Calculated properties

compound; case; method; remark; segregation energy at the most favorable site relative to the corresponding bulk CuAl₂ site, negative if segregating [eV]
Al substituting for Cu at the (211) twin boundary in θ-CuAl2; 1.36 solute atoms per nm²; RPBE; "not checked against measurements; may include another fault beside the boundary"; -0.31